First-principles data

With PBEsol, we obtain for LaTi$_2$AlO$_6$ (Cm) (lattice fixed to that of LaTi$_2$SbO$_6$) an average DOS within approximately ±0.2 eV of the Fermi level of 0.246 states/eV per atom.
Calculations on silver indium selenide (AgInSe$_2$) (R-3m) with r2SCAN yield an average DOS within approximately ±0.2 eV of the Fermi level of 0.207 states/eV per atom and an average Fermi velocity of 4.148 10⁵ m/s.
Calculations on PtCu4 (R-3m) (+1.5% biaxial strain in the (0001) plane) with WC yield an average DOS within approximately ±0.2 eV of the Fermi level of 0.337 states/eV per atom and a direction-averaged in-plane stress σ$_{ip}$ (positive for tension) of 5.027 GPa.
With rSCAN, we obtain for α-tungsten disilicide an average DOS within approximately ±0.2 eV of the Fermi level of 0.069 states/eV per atom.
Calculations on perovskite strontium cobaltite ((001)-plane biaxial strain: -1%) with PBEsol yield an average DOS within approximately ±0.2 eV of the Fermi level of 0.662 states/eV per atom, a DOS spin polarization near E$_F$ of -74.66 %, a largest atomic spin magnetic moment of 1.762 Bohr magnetons, a strain energy E$_s$ of 1.902 meV/atom and a direction-averaged in-plane stress σ$_{ip}$ (positive for tension) of -2.592 GPa. As measured, unstrained SrCoO3 (cubic perovskite, Pm-3m) has an ordered moment of 2.1 μB (polycrystal, for Co, electrochemical synthesis).
Calculations on PtMoTe$_4$ (P-6m2) ((0001)-plane biaxial strain: -1%) with PBE yield an average DOS within approximately ±0.2 eV of the Fermi level of 0.421 states/eV per atom.
Calculations on RuCo (Pm-3m) with r2SCAN yield an average DOS within approximately ±0.2 eV of the Fermi level of 1.261 states/eV per atom, an average Fermi velocity of 4.123 10⁵ m/s, a DOS spin polarization near E$_F$ of 14.31 % and a largest atomic spin magnetic moment of 2.130 Bohr magnetons.
With r2SCAN, we obtain for Hf$_3$VN$_4$ (Pm-3m) (lattice fixed to that of Hf$_3$TiN$_4$) (remark: doubtful) an average DOS within approximately ±0.2 eV of the Fermi level of 0.220 states/eV per atom, a G$_H$ of 183.6 GPa, a Young's modulus (Voigt–Reuss–Hill average) of 451.9 GPa, a C11 of 628.0 GPa, a C12 of 105.6 GPa and a C44 of 144.5 GPa.
With LDA (VWN), we obtain for SmPd2Ga2 (I4/mmm) (-2% biaxial strain in the (110) plane) an average DOS within approximately ±0.2 eV of the Fermi level of 2.341 states/eV per atom, a DOS spin polarization near E$_F$ of 77.54 % and a largest atomic spin magnetic moment of 5.586 Bohr magnetons.
Calculations on CuC$_2$N$_2$S$_2$ (P-1) with PBE yield an average DOS within approximately ±0.2 eV of the Fermi level of 0.238 states/eV per atom.
With r2SCAN, we obtain for NiAs-type chromium monotelluride (P6$_3$/mmc) (under biaxial strain of +2% in the (0001) plane, other dimensions fixed) (remark: not the ground state) an average DOS within approximately ±0.2 eV of the Fermi level of 1.136 states/eV per atom, an average Fermi velocity of 3.123 10⁵ m/s and a largest atomic spin magnetic moment of 3.780 Bohr magnetons. Experiment gives unstrained CrTe (NiAs type, P63/mmc) an ordered moment of 2.45 μB (for Cr).
With PBE, we obtain for Al$_4$C$_2$Si (R3m) an average DOS within approximately ±0.2 eV of the Fermi level of 0.425 states/eV per atom.
Calculations on niobium diantimonide (NbSb$_2$) (C2/m) (under biaxial strain of -3.6% in the (010) plane, other dimensions fixed) with r2SCAN yield an average DOS within approximately ±0.2 eV of the Fermi level of 0.140 states/eV per atom, a strain energy E$_s$ of 56.18 meV/atom and a direction-averaged in-plane stress σ$_{ip}$ (positive for tension) of -11.78 GPa.
Calculations on SrFe$_2$P$_2$ (I4/mmm) (lattice fixed to that of SrFe$_2$As$_2$) with PBEsol yield an average DOS within approximately ±0.2 eV of the Fermi level of 0.454 states/eV per atom, an orientationally averaged unscreened plasma frequency of 3.161 eV, an ω$_p$ (basal plane) of 3.246 eV, a Drude plasma energy ħω_p along the c axis of 2.983 eV, a ρ$_{0λ}$ averaged over transport directions of 20.30 10⁻¹⁶ Ω m² and a basal-plane ρλ of 20.18 10⁻¹⁶ Ω m².
Calculations on InTlBi2 (P3m1) (at 3 GPa) with RPBE yield an average DOS within approximately ±0.2 eV of the Fermi level of 0.063 states/eV per atom.
Calculations on fcc copper (uniaxial strain ∥ [111]: +2.4%) with revTPSS yield an average DOS within approximately ±0.2 eV of the Fermi level of 0.295 states/eV per atom, an average Fermi velocity of 11.00 10⁵ m/s, a strain energy E$_s$ of 4.016 meV/atom and a σ$_{uniaxial}$ (tensile > 0) of 5.435 GPa.
Calculations on Au$_2$AgSb (P-6m2) with PBEsol yield an average DOS within approximately ±0.2 eV of the Fermi level of 0.440 states/eV per atom.
With r²SCAN+rVV10, we obtain for AgPt$_3$ (Pm-3m) (lattice fixed to that of AgAl$_3$) an average DOS within approximately ±0.2 eV of the Fermi level of 0.919 states/eV per atom.
With PBE, we obtain for B1-molybdenum mononitride (Fm-3m) an average DOS within approximately ±0.2 eV of the Fermi level of 0.812 states/eV per atom and an average Fermi velocity of 6.273 10⁵ m/s.
Calculations on Si$_2$CGe (Pmn2$_1$) ((001)-plane biaxial strain: -0.75%) with PBEsol yield an average DOS within approximately ±0.2 eV of the Fermi level of 0.172 states/eV per atom, a strain energy E$_s$ of 1.823 meV/atom and a direction-averaged in-plane stress σ$_{ip}$ (positive for tension) of -2.401 GPa.
With LDA, we obtain for SnMoSe$_4$ (P-6m2) ((0001)-plane biaxial strain: +0.75%) an average DOS within approximately ±0.2 eV of the Fermi level of 0.315 states/eV per atom.
Calculations on TiTaNb2N4 (P4/mmm) with SCAN yield an average DOS within approximately ±0.2 eV of the Fermi level of 0.436 states/eV per atom.
With PBEsol, we obtain for hcp hafnium (P6$_3$/mmc) an average DOS within approximately ±0.2 eV of the Fermi level of 0.795 states/eV per atom, an average Fermi velocity of 3.534 10⁵ m/s, an orientationally averaged unscreened plasma frequency of 4.263 eV, an ω$_p$ (basal plane) of 4.179 eV, a Drude plasma energy ħω_p along the c axis of 4.426 eV and a ρ$_{0λ}$ averaged over transport directions of 13.52 10⁻¹⁶ Ω m².
With PBE, we obtain for CoTi (Pm-3m) an average DOS within approximately ±0.2 eV of the Fermi level of 0.895 states/eV per atom, a DOS spin polarization near E$_F$ of 38.32 % and a largest atomic spin magnetic moment of 0.909 Bohr magnetons.